Computed values

Crystal & Space group & Case & Theory & Remark & Density of states within about 0.4 eV of the Fermi energy [states/eV per atom] \\
\hline
AuAg2 & I4/mmm & Pt substituting for Ag, 1 in 18 & AM05 & doubtful & 0.249 \\
TiMo$_5$IrAg & Pmm2 & Pt replacing Ag, 1 in 4 & MS0 & - & 0.935 \\